Computed values

defect-free single crystal of face-centered cubic Cu, 0 K tensile loading normal to (001), laterally clamped and unsheared, slip excluded by the minimal cell, tension-positive convention by PBEsol -> normal stress under 18% tensile strain 23.0 GPa, normal stress under 21% tensile strain 24.8 GPa, normal stress under 24% tensile strain 26.3 GPa, normal stress under 27% tensile strain 27.3 GPa, normal stress under 30% tensile strain 27.8 GPa, normal stress under 33% tensile strain 28.0 GPa
W (Pm$\bar{3}$n), nickel on a lattice site, most stable of the symmetry-inequivalent sites by optB86b-vdW on r²SCAN geometries (remark: not checked against measurements) -> dissolution energy of Ni, referenced to bulk Ni 0.49 eV
β-Si$_3$N$_4$(0001) covered with NH$_2$ (6.0 nm⁻²) and NH (6.0 nm⁻²), band of the Si-N stretch of NH bonded to Hf and Si (one mode per cell) at the reacting site after the step N-H* + Hf(NEtMe)4 → N-Hf(NEtMe)3* + HNEtMe, supercell cross-section 1.5 nm² by rev-vdW-DF2 (remark: the product may have lower forms) -> mean bond length ⟨r⟩ of the stretching bonds 1.718 Å
a-InZnO (In:Zn = 1:1), In atom (bonded to 6 O; 3.85 Å from the defect) at an O vacancy holding one H (charge +1; as H on metal; the missing O was bonded to 1 In and 2 Zn; nearest metals Zn at 1.8 Å, In at 2.1 Å, Zn at 2.4 Å, Zn at 3.4 Å and Zn at 3.5 Å) by LAK on r²SCAN geometries (remark: such values missed their lab check, which had only other elements; a learned potential made the glass; the structure isn't a minimum in HSE06) -> C_Q(¹¹⁵In) -190 MHz
CH$_3$CH$_2$O adsorbed on Ru(0001) precovered with 1.3 dmpd per nm², 1.59 nm² cell, dmpd: 2,4-dimethylpentadienyl by r²SCAN+rVV10//rev-vdW-DF2 (remark: the same calculation in rev-vdW-DF2 missed its lab check on clean surfaces; the clean surface's cell may differ in width) -> adsorption energy penalty vs. the clean surface (positive = weaker binding) 0.19 eV
TaN (P$\bar{6}$2m), vacancy-mediated migration of silver, substituting for Ta, as a complex with a vacant Ta site by HSE06 on r²SCAN geometries (remark: not checked against measurements; a hybrid on so coarse a k-mesh is unreliable in a metal; activation energies built on it missed their lab check) -> migration barrier E$_m$ (∥ [001]) 4.60 eV, maximum saddle-point energy of the dopant-moving jumps, with the lowest dopant–vacancy pair as zero 4.60 eV
α-cristobalite SiO2(101) with 2.4 OSiMe3 and 2.4 OH per nm², N atom (in a molecule with no bond to the surface; bonded to N and C) of intact adsorbed benzotriazole, coverage 0.61 per nm² by PBEsol ΔSCF on r²SCAN+rVV10 geometries (remark: its lab check passed, but had no case like this; one of several forms of this termination) -> binding energy E$_b$ of the nitrogen 1s level with respect to the vacuum level of the surface without adsorbates (calibrated to one measured line) 404.58 eV
amorphous In-Ga-Zn-O (In:Ga:Zn = 1:3:6), O atom (neighbours Ga at 1.83 Å (which has 4 O), Zn at 2.03 Å (4 O), In at 2.10 Å (6 O)), quenched structure 7, no defects, broadening of 1 eV, energy axis shifted so the ZnO peak matches experiment by r²SCAN with a full core hole (remark: not checked against measurements; a learned potential made the glass) -> cross section at the 1st of 3 maxima in the O K-edge NEXAFS spectrum 1.18 Mb, maximum cross-section σ$_{max}$ of O K-edge absorption peak 2 of 3 1.02 Mb, σ$_{peak}$ (O K-edge XAS, peak 3 of 3) 0.37 Mb
SiH$_3$OCH$_3$(ads) → CH$_3$O(ads) + SiH$_3$(ads) on HfSi(210) (Si termination, cell axes b < c < a) by optB88-vdW//rev-vdW-DF2 (remark: the same calculation in rev-vdW-DF2 missed its lab check) -> activation energy from the adsorbed reactant 0.24 eV, energy of the activated complex relative to the reactant in the gas phase -1.40 eV
gas-phase proton-transfer reaction WBr3I2 + HI → WBr2I3 + HBr by ωB97M-V//ωB97X-D3(BJ) -> Eckart tunnelling factor κ at 100 °C for the highest TS 1.2, Eckart tunnelling factor κ at 200 °C for the highest TS 1.1, Eckart tunnelling factor κ at 300 °C for the highest TS 1.1, Eckart tunnelling factor κ at 400 °C for the highest TS 1.1
a-InGaO (In:Ga = 1:2), In atom (bonded to 6 O; to 5 O without the defect; 3.68 Å from the defect) at an O vacancy (charge 0; the missing O was bonded to 1 In and 2 Ga; nearest metals Ga at 1.5 Å, In at 1.9 Å, Ga at 2.4 Å, In at 3.2 Å and Ga at 3.6 Å) by r2SCAN (remark: not checked against measurements; a learned potential made the glass; with the core hole its sign may differ) -> In 1s binding energy shift without final-state effects, relative to the In average in the defect-free film -0.15 eV, initial-state contribution to the In 1s binding energy shift, referenced to the same atom with no defect present -0.08 eV
hydroxylated HfO$_2$($\bar{1}$11) of the monoclinic phase, with 2.3 terminal and 2.3 bridging OH groups per nm², reaction O-H* + GaMe3 → O-GaMe2* + CH4 (first ligand exchange), slab area 1.31 nm² per cell by r²SCAN+rVV10 (remark: other bonds change too; charges from the smooth valence density) -> QTAIM charge on the reacting H atom at the transition state 0.49 e, QTAIM charge on the reacting Ga atom at the transition state 1.43 e, QTAIM charge on the reacting C atom at the transition state -0.45 e
Si(100)-(2×1), with one H on each dimer atom, etch step (*Si)2(*SiH)Si• + HF(g) → (*Si)2(*SiH)SiF + H(g) (the dangling bond taking F from HF), 1.18 nm² cell by r²SCAN+rVV10 -> bond length d_Si–F in the product for the bond formed in the reaction 1.62 Å
amorphous In-Ga-Zn-O (In:Ga:Zn = 5:1:3), O atom (neighbours Ga at 1.79 Å (which has 3 O), In at 2.04 Å (4 O), Zn at 2.09 Å (3 O); 1.66 Å from the defect) at an O vacancy holding one H (charge 0; as H on metal; the missing O was bonded to 1 Ga and 2 Zn; nearest metals Zn at 1.6 Å, Zn at 2.0 Å, Ga at 2.3 Å, In at 3.1 Å and Ga at 3.4 Å) by LAK on r²SCAN geometries (remark: a learned potential made the glass; it may ionize in a larger cell; this form is never the stable one in HSE06) -> integrated s spin density within the atom's PAW sphere 0.007 electrons, p-electron spin moment of the atom within its PAW sphere 0.072 electrons
hydroxylated α-Al$_2$O$_3$(0001) (15.3 bridging OH/nm²), band of the Al-O stretch of O bonded to two Al and Ru (mixed with the Ru-O stretch of O bonded to two Al and Ru; one mode per cell) at the reacting site after the step O-H* + RuCp2 → O-Ru(C5H5)* + CpH, supercell cross-section 1.4 nm² by rev-vdW-DF2 (remark: such values missed their lab check in r2SCAN+rVV10; the product may have lower forms) -> vibrational frequency in the harmonic approximation 750 cm^-1
Ti-O bond breaking by OH⁻(aq) in TiO$_2$ modeled as a Ti(OH)$_3$-OTi(OH)$_3$ cluster, 1 additional explicit water molecule(s), etchant 1 mol/L, hydrolysis pathway by LC-ωPBE-D3(BJ)/SMD//B3LYP-D4 (remark: this method missed its lab check; includes the metal's uptake of water; the metal may hold too few waters; with so few waters the separated reactants lie too high, so the etchant seems too reactive; forms with a further bridge, which can be much lower, were left out) -> Gibbs free energy of the reactant complex relative to the separated reactants at 25 °C -62.6 kJ mol⁻¹, transition-state Gibbs energy with respect to the separated reactants (Ti–O scission, 25 °C) -32.5 kJ mol⁻¹, relative free energy of the product complex (PC) at 25 °C, with the sum of the isolated reactants set to zero -43.4 kJ mol⁻¹